Computed values

Q: What does PBEsol give for Sr3PdAl3Ge2 [P-62m]?
A: The bulk modulus is 60 GPa.

Q: What does MACE-MPA-0 (machine-learned potential) give for Cs$_2$HKO$_8$Se$_2$ [C2/m]?
A: The bulk modulus is 17 GPa.